Computed values

half-Heusler TiCoSb (space group F-43m); rev-vdW-DF2; volume: 16.8 Å³ per atom
C15 NbCr2 (space group No. 227); LDA; magnetic moment: 0.00 μB per atom